Calculated properties

gaseous SnF3Cl, name: chlorotrifluorotin
functional: ωB97M-V//ωB97X-D3(BJ)
Cl(3p) character of the hole left by vertical ionisation: 94 %
rms radius of the hole orbital for vertical ionization: 1.3 Å